{"compound": "GaAl₄NAs₄", "space_group": "Cm, no. 8", "system": "Be on the Al site (Be_Al) (site 1 of 4), x_Be = 12.5%", "method": "DFT (r2SCAN)", "lattice constant a [Å]": 12.66, "lattice constant b [Å]": 3.683, "lattice constant c [Å]": 9.399, "mean distance from the doped site to its 4 nearest neighbours [Å]": 2.251, "change in volume per atom [%]": -3.093}
{"compound": "Sn5HgSe6", "space_group": "C2/m", "method": "DFT (LDA)", "calculated band gap [eV]": 0.00}
{"compound": "Zr₂Pd₉Zn", "space_group": "P4/mmm, no. 123", "system": "Ta on the Zr site (Ta_Zr), 1 in every 4 substituted", "method": "r²SCAN+SOC", "density of states within about 0.4 eV of the Fermi level [states/eV per atom]": 0.392}
{"compound": "reidite (zirconium orthosilicate)", "system": "Ag on the Si site (Ag_Si), 1 in every 4 substituted", "method": "TM", "net spin moment of the cell [μB]": 1, "largest spin moment on one atom [μB]": 0.276}
{"compound": "Ga₈P₂As₃Sb₃", "space_group": "Pm, no. 6", "system": "neutral Ga on the P site (Ga_P) (site 1 of 2), 32-atom supercell, referenced to the pure elements", "method": "DFT (r2SCAN)", "remark": "doubtful", "formation energy [eV]": 1.62}
{"compound": "MgPd₂Cu", "system": "(110)-oriented film, thickness ≈ 11 Å, Al substituted for the outermost Cu", "method": "vdW-DF", "density of states within about 0.2 eV of the Fermi level [states/eV per atom]": 0.370}
{"compound": "Pt₂Pd₇", "space_group": "P6̄2m, no. 189", "system": "neutral Pt on the Pd site (Pt_Pd) (11-fold site), Pd-rich limit, 27-atom supercell", "method": "DFT (r2SCAN)", "formation energy [eV]": -0.28}
{"compound": "Nb₈Au(1 0 0) slab", "space_group": "I4/mmm, no. 139", "system": "9.7 Å slab", "method": "DFT-PBEsol", "surface energy [J/m2]": 3.04}
{"compound": "TiCu₃Zn₄", "space_group": "P4/mmm, no. 123", "system": "Ag on the Cu site (Ag_Cu) (site 2 of 3), 1 in every 12 substituted", "method": "DFT-PBEsol", "substitution energy [eV]": 0.22}
{"compound": "CaPt₆B₂(101̄1) slab", "space_group": "P6/mmm, no. 191", "system": "10.8 Å slab", "method": "DFT-PBEsol", "work function [eV]": 5.13}
{"compound": "W₄Ni₉(101̄1) slab", "space_group": "R3̄m, no. 166", "system": "11.8 Å slab", "method": "hybrid DFT (HSE06)", "work function [eV]": 4.59}
{"compound": "RuAsO4", "space_group": "I41md", "system": "H substituting for O (next to 2 As and 1 Ru), 1 in 16", "method": "DFT (r2SCAN)", "substitution energy [eV]": 2.81}
{"compound": "Be₂Y₂SiO₇", "space_group": "P4̄2₁m, no. 113", "system": "neutral Y interstitial (Yᵢ), 48-atom supercell, referenced to the pure elements", "method": "hybrid DFT (HSE06)", "remark": "doubtful: it includes the strain energy of another functional's geometry", "formation energy [eV]": 8.09}
{"compound": "2H-tungsten telluride", "system": "Ni on the W site (Ni_W), 1 in every 8 substituted", "method": "hybrid DFT (HSE06)", "remark": "doubtful: it includes the strain energy of another functional's geometry", "substitution energy [eV]": 1.51}
{"compound": "chalcopyrite CuAlSe2", "space_group": "I-42d", "system": "Pd substituting for Al, 1 in 10", "method": "MACE-MPA-0 (machine-learned potential)", "substitution energy [eV]": 2.28}
{"compound": "Hf₂FeCu", "space_group": "P4/mmm, no. 123", "method": "DFT-PBEsol", "remark": "without LO-TO splitting", "highest zone-center phonon frequency [cm-1]": 201}
{"compound": "HPbSeBr", "space_group": "C2/m, no. 12", "system": "neutral H interstitial (Hᵢ), 24-atom supercell", "method": "DFT (LDA)", "remark": "doubtful: a missing or small moment may come from starting with too little spin, or none", "net spin moment of the cell [μB]": 0.000, "largest spin moment on one atom [μB]": 0.000}
{"compound": "ReSSe", "space_group": "I4̄m2, no. 119", "system": "neutral H interstitial defect (Hᵢ), 24-atom supercell", "method": "hybrid DFT (HSE06)", "remark": "doubtful", "net spin moment of the cell [μB]": 0.250, "largest spin moment on one atom [μB]": 0.104}
{"compound": "SnZrBr₆", "space_group": "C2/m, no. 12", "system": "2D sheet, 2-layer slab", "method": "rVV10", "remark": "doubtful", "mean electron effective mass [m_e]": 0.92}
{"compound": "Pb₂SSe", "space_group": "I4₁/amd, no. 141", "method": "r²SCAN+rVV10", "formation energy [eV/atom]": -0.70}
{"compound": "Pd2ZnIn", "space_group": "Fm-3m", "method": "hybrid DFT (HSE06)", "density of states within about 0.4 eV of the Fermi level [states/eV per atom]": 0.273}
{"compound": "Ti₃NTe", "space_group": "Cmcm, no. 63", "method": "HSEsol", "density of states within about 0.4 eV of the Fermi level [states/eV per atom]": 0.543}
{"compound": "CdHg₂ZnS₄(112̄0) slab", "space_group": "P3m1, no. 156", "system": "8.1 Å slab", "method": "hybrid DFT (HSE06)", "calculated band gap [eV]": 2.22}
{"compound": "Sc₄InGaN₆", "space_group": "Pmm2, no. 25", "system": "neutral N vacancy (V_N) (site 5 of 6), 24-atom supercell, referenced to the pure elements", "method": "MS1", "formation energy [eV]": 3.15}
{"compound": "CdGa₁₃N₄P₁₀", "space_group": "C2, no. 5", "method": "hybrid DFT (HSE06)", "calculated widest gap near the Fermi level [eV]": 0.737, "calculated gap between filled and empty levels [eV]": 0.000}
{"compound": "CaMg₂PAs", "space_group": "P3m1, no. 156", "system": "neutral Mg vacancy (V_Mg) (next to 1 As and 3 P), 30-atom supercell", "method": "hybrid DFT (HSE06)", "calculated widest gap near the Fermi level [eV]": 1.934, "calculated gap between filled and empty levels [eV]": 0.000}
{"compound": "Hf₆ZrTiN₂", "space_group": "Fm3̄m, no. 225", "method": "HISS", "volume [Å³/atom]": 18.0}
{"compound": "Cd₂SeTe(1 1 0) slab", "space_group": "I4̄2d, no. 122", "system": "6.7 Å slab", "method": "DFT (r2SCAN)", "ionization energy [eV]": 5.67}
{"compound": "ZrFe₂OsB₂", "space_group": "Cmmm, no. 65", "method": "PBEsol+DMFT", "largest lasting moment of a d shell in the paramagnet [μB]": 0.679, "largest instantaneous moment of a d shell [μB]": 1.828, "mass enhancement of the quasiparticles": 1.723}
{"compound": "ZrTiTa2N4", "space_group": "Pmm2", "system": "Pb substituting for Ti, 1 in 4", "method": "r²SCAN+SOC", "density of states within about 0.4 eV of the Fermi level [states/eV per atom]": 0.352}
{"compound": "Ga₃AlAs₃Sb(112̄0) slab", "space_group": "R3m, no. 160", "system": "10.2 Å slab", "method": "PBEsol+D3(BJ)", "ionization energy [eV]": 4.79}
{"compound": "Au₂Sn(1 0 1) slab", "space_group": "I4/mmm, no. 139", "system": "13.6 Å slab", "method": "DFT-PBEsol", "density of states within about 0.2 eV of the Fermi level [states/eV per atom]": 0.324}